Simulation summary

| Formula | Space group | Method | Mixing enthalpy with respect to Fm-3m Cs2LiLaCl6 and Fm-3m K2LiLaCl6 [meV atom⁻¹] |
|---|---|---|---|
| Cs3KLi2La2Cl12 | P-4m2 | GGA-PBE | 0.460 |